Calculated properties

GaHfCa [P4/nmm, tetragonal] was studied in r2SCAN, where its ρ × λ parallel to the c axis equals 68.95 10⁻¹⁶ Ω m².

Zn2ScY [P4/mmm, tetragonal] was studied in PBEsol (remark: doubtful), where its ρ × λ parallel to the c axis equals 23.68 10⁻¹⁶ Ω m².